Calculated properties

MgCdBe4Te6 in P3m1
functional: PBEsol
lowest optical phonon at the zone centre (negative if imaginary): 23.58 cm⁻¹

K2CdGeSe4 in I-42m
functional: r²SCAN
lowest optical phonon at the zone centre (negative if imaginary): 60.49 cm⁻¹
mean electronic relative permittivity: 5.091
long-wavelength refractive index (mean over directions): 2.256
birefringence (extraordinary less ordinary index): 0.322

SrMn2Bi2 in P-3m1, in the CaMn2Bi2 lattice
functional: HSE06
theoretical band gap: 0.0 eV

Mg2NbRh4In in P4/mmm
functional: PET-OMat-S (machine-learned potential)
bulk modulus: 151 GPa

NaH2N in P-421m, (001) plane strained biaxially by -1%
functional: HSE06+D3
lowest optical phonon at the zone centre (negative if imaginary): 140.1 cm⁻¹

BaRh2O6 in P-31m
functional: HSE06
lowest optical phonon at the zone centre (negative if imaginary): 83.61 cm⁻¹

K2TiNbO6 in Fm-3m
functional: MS0
volume: 13 Å³/atom

scandium dioxide in C2/m, +3% [100] uniaxial strain
functional: BLYP
theoretical band gap: 3.1 eV

La3Y3MgIn2Al3 in Imm2
functional: PET-OMat-S (machine-learned potential)
bulk modulus: 51 GPa

CsTaF3 in Pm-3m, in the CsVF3 lattice
functional: SevenNet-l3i5 (machine-learned potential)
highest zone-centre vibration of the computed cell: 458.3 cm⁻¹

Y2Fe4SnSi3 in Amm2
functional: PET-OMat-S (machine-learned potential)
lowest optical phonon at the zone centre (negative if imaginary): 83.23 cm⁻¹

Sr2HfS4 in Pbam
functional: PBEsol
bulk modulus: 57 GPa